Calculated properties

TiB2 (P6/mmm), interstitial F, under 1 bar of F2, if no compound forms; DFT (r2SCAN) (remark: not checked against measurements); log10 of the solubility in F atoms per host atom (100 °C): -55.5; log10 of the solubility in F atoms per host atom (400 °C): -32.9; log10 of the solubility in F atoms per host atom (800 °C): -22.3
ordered In0.5Al0.5P (P-4m2), C_P; hybrid DFT (HSE06); distance from the C atom to its nearest neighbour, Al (charge -1): 2.00 Å; displacement of the C atom from the lattice site (charge -1): 0.04 Å
amorphous ternary oxide containing gallium and zinc in a mole ratio of 1 to 2, Zn atom (bonded to 4 O at 1.89 to 2.06 Å), quenched sample no. 3, free of defects; HSE06 on r2SCAN geometries (remark: such values missed their lab check; a learned potential made the glass); quadrupole coupling C_Q of ⁶⁷Zn: -23.5 MHz
interstitial C at the interfaces of SiO2 with both polar surfaces of 4H-SiC, 2.1 Å into the amorphous SiO2 from interface 1, the Si face, (0001), of 4H-SiC against SiO2, bonded to 1 O at charge +2, bonded to 1 H + 1 O + 1 Si at charge -1; hybrid DFT (HSE06) (remark: one site in one model; a metastable level; the defect moves or rebonds away from this site; this method missed its lab check); transition level above valence band of 4H-SiC (+1/0): 0.30 eV; transition level below conduction band of 4H-SiC (+1/0): 2.83 eV; transition level above valence band of amorphous SiO2 (+1/0): 2.57 eV; transition level below conduction band of amorphous SiO2 (+1/0): 4.90 eV
ZrO2(-111) (monoclinic, hydroxylated, bridging OH at 4.5 nm⁻²), Hf atom (bonded to O and 11 C, and to O of the surface) of intact adsorbed Hf(MeCp)2Me(OMe), coverage 0.75 × 10¹⁴ cm⁻²; PBEsol ΔSCF on r2SCAN+rVV10 geometries (remark: not checked against measurements; less sure for a transition metal in a compound); core-level Hf 4f7/2 binding-energy shift (relative to Hf bonded to O and 11 C in gaseous Hf(MeCp)2Me(OMe)): -0.07 eV
4H-silicon carbide, Ga_Si-Be_Si pair, 4H, charge state 0, S = 1/2, hh configuration on the Si sublattice, approx. C1 symmetry; PBEsol on HSE06 geometries (remark: not fully relaxed; probably depends on the cell's size); net spin on all the Be atoms: 0.02 electrons; net spin on all the C atoms: 0.90 electrons; net spin on all the Ga atoms: 0.01 electrons; net spin on all the Si atoms: 0.08 electrons
gaseous YCl(NEt2), name: chloro(diethylamido)yttrium; ωB97M-V//ωB97X-D3(BJ) (remark: not checked against measurements); adiabatic electron affinity (the anion is rearranged): 1.01 eV
amorphous ternary oxide containing indium and gallium in a mole ratio of 1 to 5, In atom (with a share of the trapped electrons; neighbours O at 2.24, 2.25, 2.27 and 2.28 Å; nearest metal In at 2.95 Å; 5.06 Å from the defect) at interstitial H (charge -1; as a hydroxyl; nearest metals Ga at 2.4 Å, Ga at 2.7 Å, In at 2.7 Å, Ga at 2.8 Å and In at 3.2 Å); DFT (r2SCAN) (remark: a learned potential made the glass; it may ionize in a larger cell; metals trap two of the electrons, and in HSE06 such forms are almost never as stable as charge +1); gain of s electrons in the atom's sphere (relative to the same atom without the defect): 0.20
amorphous Mo36Si54N10, melt-quenched; LDA on PBEsol geometries (remark: a learned potential made the glass); density of states at the Fermi level: 0.43 states/(eV atom)
rutile TiO2 (P42/mnm), Ta on Ti's site, charge 0, spin 1/2, about C2v symmetry, nucleus: Ta with 6 O at 1.96 to 1.99 Å, part of the defect, 8.86 Å from the atom with the most spin; r2SCAN on HSE06 geometries (remark: transition-metal guests' couplings missed their lab check; the defect's images may have set the spin's place; the isotropic part lacks core polarization; in a test radical the isotropic part was over 25% off the all-electron value); axial ¹⁸¹Ta hyperfine coupling b (A∥ = a + 2b): 0.13 MHz
wurtzite zinc(II) oxide (P63mc), Rh_Zn, charge +2, spin 1/2, about Cs symmetry, nucleus: Zn with 4 O at 1.92 to 2.09 Å, 3.0 Å from the atom with the most spin, mean of 2 alike; hybrid DFT (HSE06) (remark: the isotropic part lacks core polarization); principal ⁶⁷Zn hyperfine value (smallest in size): -1.77 MHz; principal ⁶⁷Zn hyperfine value (middle in size): -2.17 MHz; principal ⁶⁷Zn hyperfine value (largest in size): -2.20 MHz
MgZnO2:Si (Pmc2₁, No. 26) with Si substituting for 3.12% of the Mg (6.6×10²⁰ cm⁻³), chemically ordered alloy, periodic neutral impurities, r2SCAN lattice of the undoped host, spin-orbit coupling neglected; TASK on r2SCAN geometries (remark: not checked against measurements); Fermi level above the conduction band edge (undoped host with as many electrons in rigid bands): 1.021 eV; density of states at the Fermi level (undoped host with as many electrons in rigid bands): 2.3e+21 per eV per cm³
cubic cadmium telluride, Tc_Cd, net spin moment: 4 μB for charge +1, 5 μB for charge 0; HISS (remark: the spin is unsure; from an extrapolated curve; such values missed their lab check); relaxation energy (charge +1, from the geometry of charge 0): 0.20 eV; Huang Rhys factor (charge +1, from the geometry of charge 0): 26
Si pseudomorphically strained on Si0.75Ge0.25(001), Si atom (bonded to 4 Si at 2.36 to 2.37 Å; 2.9 Å from the defect's centre; 2.0 Å into the Si from the interface) at interstitial H (charge -1; 1.9 Å into the Si from the interface) in a stack; HSE06 ΔSCF (remark: atoms' shifts narrowly missed their lab check; one small model of the interface; the frozen core made Si's shifts 12% too large in test molecules; includes this model's interface dipole); core-level Si 2p binding-energy shift (relative to the mean line inside the Si0.75Ge0.25 without the defect): -0.29 eV
amorphous mixed oxide of indium, gallium and zinc in the atomic proportions 2:1:3, In atom (bonded to 5 O; 3.66 Å from the defect) at interstitial H (charge -1; as H on metal; nearest metals Zn at 1.6 Å, Zn at 1.7 Å, Ga at 2.5 Å, Zn at 2.5 Å and Ga at 3.0 Å); DFT (r2SCAN) (remark: such values missed their lab check, which had only other elements; a learned potential made the glass; usually not the lowest form at this charge); quadrupole coupling C_Q of ¹¹⁵In: 203 MHz; field-gradient asymmetry η: 0.81
unsupported 6-cation-layer HfO2 (-111) slab cleaved from the monoclinic P21/c phase, with 2 H2O taken up on each face, doped with 1 Si for Hf per 44 Å² cell, dopants in the middle layers; PBEsol on r2SCAN+rVV10 geometries (remark: not checked against measurements; sensitive to the arrangement of H); magnitude of the change on doping in the vacuum-level step: 0.06 eV
reaction Al(CH3CH(CH2)CH3)3Cl* + NiCl* → Al(CH3CH(CH2)CH3)2Cl* + Ni(CH3CH(CH2)CH3)Cl* on Al-terminated Ni2Al3(10-11); rev-vdW-DF2 (remark: the saddle is only one stage's, and another may be higher; DFT didn't follow the whole path; the saddle is mainly another motion than the bond's breaking); Al-C distance in the transition state (breaking bond): 2.00 Å; C-Ni distance in the transition state (forming bond): 3.50 Å; magnitude of the transition state's imaginary frequency (rigid slab): 36 cm-1; net Bader charge on the adsorbate in the transition state: -3.06 e; zero-point correction to the forward barrier: -0.02 eV
HfZrO4 (Pc), Y on Hf's site next to interstitial H, polar orthorhombic phase, Hf and Zr in alternate (001) planes, charge -1, spin 1/2, about C1 symmetry, nucleus: O with 2 Zr at 2.11 to 2.30 Å and 2 Hf at 2.13 to 2.20 Å, 2.3 Å from the atom with the most spin; hybrid DFT (HSE06) (remark: this charge is never the stable one); principal ¹⁷O hyperfine value (smallest in size): -3.77 MHz; principal ¹⁷O hyperfine value (middle in size): -4.19 MHz; principal ¹⁷O hyperfine value (largest in size): -13.5 MHz; core-polarization part of the isotropic ¹⁷O hyperfine coupling: 1.58 MHz
rhodium (100) surface, bare before adsorption, with 7.0 × 10¹⁴ H atoms/cm² adsorbed, reaction H(g) → H(surface), 1.15 nm² slab cell; RPBE//r2SCAN+rVV10 (remark: r2SCAN+rVV10 missed its lab check); mean reaction energy (from zero up to this coverage): -2.64 eV
hydroxylated α-cristobalite SiO2(101) (single silanols, 4.9 OH/nm²), band of the Si-O stretch of O bonded to Hf and Si (mixed with the Hf-O stretch of O bonded to Hf and Si; one mode per cell) at the reacting site before the step O-Hf(NEtMe)(OH)2* + H2O → O-Hf(OH)3* + HNEtMe (earlier: Hf(NEtMe)4 binds at O-H and loses NEtMe as HNEtMe, then H2O replaces the grafted group's NEtMe with OH, releasing HNEtMe (twice)), 1.6 nm² per periodic cell; r2SCAN+rVV10; mean length of the stretching bonds: 1.602 Å; Cartesian force constant between the bond's two atoms (along the bond): 27.5 eV/Å²; share of the named motion in the band: 58 %
α-AlF3(01-12) at its sixfold site, reaction Al* + 3 F* + 3 CF3COOH(g) → Al vacancy + Al(CF3COO)3(g) + 3 HF(g) at a top Al atom (originally bonded to 6 F), 1.92 nm² cell; HSE06-D3(BJ)//r2SCAN+rVV10 (remark: r2SCAN+rVV10 missed its lab check on which materials etch); overall reaction energy per atom removed: 5.26 eV
amorphous mixed oxide of indium, gallium and zinc in the atomic proportions 1:3:2, Ga atom (with a share of the trapped electrons; neighbours O at 1.85, 2.01 and 2.08 Å; nearest metal Zn at 2.57 Å; 1.59 Å from the defect) at an O vacancy with one H 2.1 Å away (charge -1; as H on metal; the missing O was bonded to 1 In, 1 Ga and 1 Zn; the metals nearest to the vacant site are Zn at 1.5 Å, Ga at 1.6 Å, In at 2.4 Å, Ga at 3.1 Å and Zn at 3.3 Å); DFT (r2SCAN) (remark: a learned potential made the glass; the structure isn't a minimum in HSE06; metals trap two of the electrons, and in HSE06 such forms are almost never as stable as charge +1); gain of s electrons in the atom's sphere (relative to the same atom without the defect): 0.16
amorphous ternary oxide containing indium and zinc in a mole ratio of 5 to 1, O atom (neighbours In at 2.17 Å (which has 5 O), In at 2.19 Å (6 O), In at 2.26 Å (5 O), In at 2.28 Å (5 O)), pristine, quenched model 1, 1 eV broadening, energies calibrated against the measured ZnO peak; r2SCAN with half a core hole (remark: such values missed their lab check; a learned potential made the glass); onset of the O K-edge absorption (where the cross-section reaches 0.25 Mb): 531.15 eV; centroid of the O K-edge absorption (over 528 to 548 eV): 538.22 eV; peak energy of the O K-edge absorption (1st of 3 peaks): 533.0 eV; peak energy of the O K-edge absorption (2nd of 3 peaks): 536.7 eV; peak energy of the O K-edge absorption (3rd of 3 peaks): 539.7 eV
GaEt3 adsorbed on amorphous Al2O3 with 7.2 F per nm², coverage 0.90 × 10¹⁴ cm⁻², molecular state; r2SCAN+rVV10 (remark: not checked against measurements; one small patch, and a learned potential made the glass; the surface is metastable, as it has a lower form; a bond of the surface opens); adsorption energy (negative if bound): -1.10 eV
near-interfacial V_O defect with one H atom added, a-HfO2 on a-Al2O3, at a depth of 0.1 Å in amorphous Al2O3 from interface 1; hybrid DFT (HSE06) (remark: one site in one model; the glass itself may hold the carrier; this method missed its lab check); transition level above valence band of amorphous HfO2 (+1/-1): 4.66 eV
amorphous ternary oxide containing indium and zinc in a mole ratio of 1 to 2, O atom (bonded to 1 In and 3 Zn; 3.21 Å from the defect) at interstitial H (charge -1; as a hydroxyl; nearest metals Zn at 2.7 Å, In at 2.7 Å, Zn at 2.8 Å, Zn at 3.1 Å and Zn at 3.1 Å); HSE06 on r2SCAN geometries (remark: such values missed their lab check; a learned potential made the glass; it may ionize in a larger cell; metals trap two of the electrons, and in HSE06 such forms are almost never as stable as charge +1; includes a lasting rearrangement of the glass); quadrupole coupling C_Q of ¹⁷O: -1.65 MHz
Ti(N(CH3)2)4 + SiH(CH3)3 → TiH(N(CH3)2)3 + Si(CH3)3(N(CH3)2) (gas phase); transition-state theory with Eckart tunneling on PW6B95-D3(BJ)//ωB97X-D3(BJ) (remark: not checked against measurements; a lower saddle may exist); log10 of the rate constant in cm³ molecule⁻¹ s⁻¹ (100 °C, high-pressure limit): -26.3; log10 of the rate constant in cm³ molecule⁻¹ s⁻¹ (200 °C, high-pressure limit): -24.3; log10 of the rate constant in cm³ molecule⁻¹ s⁻¹ (300 °C, high-pressure limit): -22.9; log10 of the rate constant in cm³ molecule⁻¹ s⁻¹ (400 °C, high-pressure limit): -21.9
the reaction SiH2I2* → SiHI2* + H* on Ru/Si-terminated CsCl-type RuSi(110) precovered with 12.3 O per nm², 0.97 nm² cell; harmonic transition-state theory on optB88-vdW//rev-vdW-DF2 (remark: the same calculation in rev-vdW-DF2 missed its lab check on clean surfaces' barriers; the layer has a lower arrangement that the search missed; the surface itself rearranges; counts from the reactant's rearranged layer; the search may have missed a lower arrangement of the layer; may include a further rebuilding of the surface); log10 of the reaction probability per collision from the gas (300 °C, if the layer doesn't block it): -6.3
elementary step SiHCl3* → SiCl3* + H* on tetragonal MoSi2(112) (Si termination) with CO pre-adsorbed at 8.1 per nm², slab cell with a surface area of 1.24 nm²; rev-vdW-DF2 (remark: this method missed its lab check on clean surfaces' barriers; the layer has a lower arrangement that the search missed; the surface itself rearranges; counts from the reactant's rearranged layer; the top may be too high, as its layer is in a higher form than the reactant's; may include a further rebuilding of the surface; any barrier to entering the layer is left out; only an estimate, as no saddle converged); energy of the transition state relative to the gas-phase reactant: 0.25 eV
perovskite BaZrO3 with 1 Y for Zr and 1 interstitial H in 8 formula units, lowest arrangement found, stress-free, space group P1, pseudocubic axes a ≤ b ≤ c; PBEsol on r2SCAN+rVV10 geometries (remark: not checked against measurements); mean Born effective charge of H along a: 0.69 e; mean Born effective charge of H along b: 0.75 e; mean Born effective charge of H along c: 0.33 e
Re on Mo's site beside O on Te's site in free-standing monolayer 2H-MoTe2; r2SCAN+rVV10 (remark: not checked against measurements); binding energy (positive if they attract) (between neutral defects): -0.06 eV
pristine β-Ga2O3(010), C atom (bonded to 3 H and N; 2.3 Å above the adsorbate-free surface's top heavy atom) of intact adsorbed HfCp(NMe2)3, coverage 0.73 × 10¹⁴ cm⁻²; r2SCAN ΔSCF on r2SCAN+rVV10 geometries (remark: its lab check passed, but had no case like this; the surface is metastable, as it has a lower form; partly dissociated, with a bond stretched by over 18%; a bond of the surface opens); core-level C 1s binding energy (from the vacuum level of the adsorbate-free surface, calibrated to one measured line): 290.50 eV